Crystal & System & Method & Remark & Electronic contribution to the mean static polarizability [Å³] \\
\hline
gaseous BH3 & name: borane & ωB97M-V without VV10//ωB97X-D3(BJ) & not checked against measurements & 2.60 \\
gaseous InBr3(py) & name: tribromo(pyridine)indium & ωB97M-V without VV10//ωB97X-D3(BJ) & not checked against measurements & 24.6 \\
gaseous SiHFI & name: fluoroiodosilyl radical & ωB97M-V without VV10//ωB97X-D3(BJ) & not checked against measurements & 9.66 \\
gaseous SiMe(NHMe) & name: methyl(methylamido)silicon & ωB97M-V without VV10//ωB97X-D3(BJ) & not checked against measurements & 10.4 \\
gaseous MoO2Br2 & name: dibromodioxomolybdenum & ωB97M-V without VV10//ωB97X-D3(BJ) & not checked against measurements & 12.9 \\
gaseous Hf(OH)2 & name: dihydroxohafnium & ωB97M-V without VV10//ωB97X-D3(BJ) & not checked against measurements & 11.9 \\
gaseous ScCl3(NHMe2) & name: trichloro(dimethylamine)scandium & ωB97M-V without VV10//ωB97X-D3(BJ) & not checked against measurements & 16.3 \\
gaseous SiF & name: fluorosilylidyne radical & ωB97M-V without VV10//ωB97X-D3(BJ) & not checked against measurements & 5.77 \\
gaseous TaF5(PMe3) & name: pentafluoro(trimethylphosphine)tantalum & ωB97M-V without VV10//ωB97X-D3(BJ) & not checked against measurements & 15.4 \\
gaseous Sn(NMe2) & name: (dimethylamido)tin & ωB97M-V without VV10//ωB97X-D3(BJ) & not checked against measurements & 13.1 \\
gaseous Se(NMe2)(OH) & name: (dimethylamido)(hydroxo)selenium & ωB97M-V without VV10//ωB97X-D3(BJ) & not checked against measurements & 10.1 \\
gaseous MoO(OMe)2 & name: dimethoxooxomolybdenum & ωB97M-V without VV10//ωB97X-D3(BJ) & not checked against measurements; a ground state's spin is unsure & 12.6 \\
gaseous ZnCl2(SMe2) & name: dichloro(dimethyl sulfide)zinc & ωB97M-V without VV10//ωB97X-D3(BJ) & not checked against measurements & 14.8 \\
gaseous SnMe3(dmp) & name: (3-dimethylaminopropyl)trimethyltin & ωB97M-V without VV10//ωB97X-D3(BJ) & not checked against measurements & 22.2 \\
gaseous SiOI & name: iodooxosilicon & ωB97M-V without VV10//ωB97X-D3(BJ) & not checked against measurements & 9.98 \\
gaseous InMe2(StBu) & name: (tert-butanethiolato)dimethylindium & ωB97M-V without VV10//ωB97X-D3(BJ) & not checked against measurements & 20.5 \\
gaseous VH & name: vanadium monohydride & ωB97M-V without VV10//ωB97X-D3(BJ) & not checked against measurements & 11.6 \\
gaseous Cu(OH)(dmap) & name: (1-dimethylamino-2-propoxo)(hydroxo)copper & ωB97M-V without VV10//ωB97X-D3(BJ) & not checked against measurements & 15.6 \\
gaseous SeO(OH) & name: hydroxooxoselenium & ωB97M-V without VV10//ωB97X-D3(BJ) & not checked against measurements & 5.25 \\
gaseous MoO(OEt) & name: ethoxooxomolybdenum & ωB97M-V without VV10//ωB97X-D3(BJ) & not checked against measurements & 12.0 \\
gaseous CF3SF5 & name: trifluoromethylsulfur pentafluoride & ωB97M-V without VV10//ωB97X-D3(BJ) & not checked against measurements & 6.80 \\
gaseous Si(CF3) & name: (trifluoromethyl)silicon & ωB97M-V without VV10//ωB97X-D3(BJ) & not checked against measurements & 7.31 \\
gaseous ZrCl4(NCMe) & name: (acetonitrile)tetrachlorozirconium & ωB97M-V without VV10//ωB97X-D3(BJ) & not checked against measurements & 19.2 \\
gaseous GaEt2Cl & name: chlorodiethylgallium & ωB97M-V without VV10//ωB97X-D3(BJ) & not checked against measurements & 13.9 \\
gaseous TiMeCl2 & name: dichloro(methyl)titanium & ωB97M-V without VV10//ωB97X-D3(BJ) & not checked against measurements & 11.7 \\
gaseous GaF(OH) & name: fluoro(hydroxo)gallium & ωB97M-V without VV10//ωB97X-D3(BJ) & not checked against measurements & 5.43 \\
gaseous Co(CO)2(NO)(CNMe) & name: dicarbonyl(methyl isocyanide)(nitrosyl)cobalt & ωB97M-V without VV10//ωB97X-D3(BJ) & not checked against measurements; spin-contaminated & 16.8 \\
gaseous MoO2Cl2(OH2) & name: aquadichlorodioxomolybdenum & ωB97M-V without VV10//ωB97X-D3(BJ) & not checked against measurements & 12.0 \\
gaseous RuHF3 & name: trifluorohydridoruthenium & ωB97M-V without VV10//ωB97X-D3(BJ) & not checked against measurements; a ground state's spin is unsure & 5.56 \\
gaseous SnH2(PMe3) & name: dihydrido(trimethylphosphine)tin & ωB97M-V without VV10//ωB97X-D3(BJ) & not checked against measurements & 18.0 \\
gaseous Rh(PH3) & name: (phosphine)rhodium & ωB97M-V without VV10//ωB97X-D3(BJ) & not checked against measurements & 10.2 \\
gaseous GeCl2I2 & name: dichlorodiiodogermane & ωB97M-V without VV10//ωB97X-D3(BJ) & not checked against measurements & 19.1 \\